r2SCAN gives CrGe2 (space group P4/mmm) a density of 6.98 g/cm³, a cohesive energy of 3.65 eV/atom and a states at Fermi level of 0.211 per eV per atom.

r2SCAN predicts that SrMg4O5 (strontium magnesium oxide) (space group R-3m) has a density of 4.08 g/cm³, an energy above competing phases of 227 meV/atom and a cohesive energy of 5.03 eV/atom.

r2SCAN predicts that AlHfVO6 (aluminum hafnium vanadium oxide) (space group P21/c) has a density of 6.52 g/cm³, an energy above competing phases of 30 meV/atom and a cohesive energy of 6.66 eV/atom.

r2SCAN gives CaRuGe2 (calcium ruthenium germanide) (space group P21/m) (NM calculation) a density of 6.01 g/cm³, a cohesive energy of 4.57 eV/atom and a states at Fermi level of 0.409 per eV per atom.

r2SCAN predicts that W6Mn23 (space group Fm-3m) (no spin) has a density of 11.63 g/cm³, a cohesive energy of 3.78 eV/atom and a states at Fermi level of 1.434 per eV per atom.

r²SCAN+rVV10 predicts that PdF4 (space group C2) has a density of 5.04 g/cm³ and a cohesive energy of 2.98 eV/atom.

r2SCAN predicts that the Fe-Co-Cu compound Fe2CoCu (space group Fm-3m) has a density of 8.31 g/cm³, an energy above competing phases of 169 meV/atom, a cohesive energy of 4.44 eV/atom and a states at Fermi level of 0.49 per eV per atom.

r²SCAN+rVV10 gives rock-salt LiBr (space group Fm-3m) a density of 3.58 g/cm³, an energy above competing phases of -927 meV/atom and a cohesive energy of 3.29 eV/atom. Experimentally, it has a density of 3.46 g/cm³ (theoretical density) and a cohesive energy of 614 kJ/mol (heats of formation).

r²SCAN+rVV10 gives CdSnAs (cadmium tin arsenide) (space group P63mc) a density of 5.85 g/cm³, an energy above competing phases of 38 meV/atom, a cohesive energy of 2.70 eV/atom and a states at Fermi level of 0.06 per eV per atom.

r2SCAN predicts that the Hf-V-Co compound HfV2Co (space group P3m1) has a density of 9.68 g/cm³, an energy above competing phases of 109 meV/atom, a cohesive energy of 5.21 eV/atom and a states at Fermi level of 0.98 per eV per atom.

r²SCAN+U+rVV10 gives Hf1 Mn2 O9 Si2 (space group Cm) a density of 4.92 g/cm³.

r2SCAN gives the Ba-Ti-Al compound BaTi5Al3 (space group P4/nmm) a density of 3.93 g/cm³, an energy above competing phases of 116 meV/atom, a cohesive energy of 4.24 eV/atom and a states at Fermi level of 0.55 per eV per atom.

r2SCAN predicts that Ba2SrAl2N4 (barium strontium aluminum nitride) (space group Pnna) has a density of 5.12 g/cm³, an energy above competing phases of 13 meV/atom and a cohesive energy of 4.72 eV/atom.

r2SCAN gives the Mn-Cu-Ga compound Mn4CuGa (space group P4/mmm) a density of 7.03 g/cm³, an energy above competing phases of 17 meV/atom, a cohesive energy of 3.42 eV/atom and a states at Fermi level of 0.25 per eV per atom.

r²SCAN+U predicts that Ba1 Cu1 Fe1 O5 Y1 (space group P4/nmm) has a density of 6.15 g/cm³ and an energy above competing phases of 9 meV/atom.

r²SCAN+U gives MnScTiO5 (manganese scandium titanium oxide) (space group Pnma) a density of 3.90 g/cm³ and an energy above competing phases of 34 meV/atom.

r2SCAN predicts that Ca2CuIn (space group Amm2) has a density of 4.07 g/cm³, an energy above competing phases of 50 meV/atom, a cohesive energy of 2.94 eV/atom and a states at Fermi level of 0.51 per eV per atom.

r²SCAN+rVV10 gives BiSnF5 (space group P21/c) a density of 6.69 g/cm³, an energy above competing phases of 17 meV/atom and a cohesive energy of 4.05 eV/atom.

r²SCAN+rVV10 gives Bi4Fe2O9 (bismuth iron oxide) (space group C2) a density of 7.98 g/cm³ and a cohesive energy of 4.45 eV/atom.

r²SCAN+U gives braunite (Mn7SiO12) a density of 4.77 g/cm³ and an energy above competing phases of -27 meV/atom. In experiments on Mn7SiO12 (I41/acd), the density is 4.77 g/cm³ (braunite, single crystal, measured density).

r²SCAN+U predicts that Tl2NiGeO5 (space group P-1) has a density of 7.99 g/cm³ and an energy above competing phases of 55 meV/atom.

r²SCAN+rVV10 predicts that NiScGa2S5 (nickel scandium gallium sulfide) (space group P3m1) has a density of 3.77 g/cm³, an energy above competing phases of 43 meV/atom, a cohesive energy of 4.50 eV/atom and a states at Fermi level of 0.04 per eV per atom.

r²SCAN+rVV10 predicts that PdTa2O7 (palladium tantalum oxide) (space group Pnna) has a density of 8.44 g/cm³, an energy above competing phases of 66 meV/atom and a cohesive energy of 6.39 eV/atom.

r2SCAN gives Ga2TaO3 (gallium tantalum oxide) (space group Cmcm) a density of 6.27 g/cm³, an energy above competing phases of 178 meV/atom, a cohesive energy of 5.61 eV/atom and a states at Fermi level of 0.17 per eV per atom.